DFT results

MoIrZn [P4mm]; DFT (r2SCAN); ε″ (interband, 3 eV) 27; ε″ (interband, 5 eV) 12
TiPd5Cu2 [Pbam]; DFT (r2SCAN); volume 14 Å³ per atom